ScAl6GaAs8 [P3m1] was studied in WC, where its hole mass (harmonic mean over directions) equals 0.282 m_e.
CaAg2Se2 [P-3m1] was studied in r2SCAN, where its hole mass (harmonic mean over directions) equals 0.631 m_e.